Calculated properties

crystal, functional, binding energy [meV], square root of the mean-square radius [nm], temperature at which carriers freeze out [K]
Si with 1×10¹³ cm⁻³ B at +0.3% strain, VASP (r²SCAN), 35.9, 2.97, 42.7